First-principles data

1. diamond cubic elemental silicon (space group Fd-3m, #227), interstitial calcium atom, charge +1, spin 1/2, about C3v symmetry, nucleus: Si with 4 Si at 2.35 to 2.36 Å, 4.56 Å from the atom with the most spin, mean of 3 alike: PBEsol on HSE06 geometries (remark: probably depends on the cell's size; the isotropic part lacks core polarization) isotropic part of the ²⁹Si hyperfine tensor -33.1 MHz, axial component b of the ²⁹Si hyperfine tensor (A∥ = a + 2b) 0.12 MHz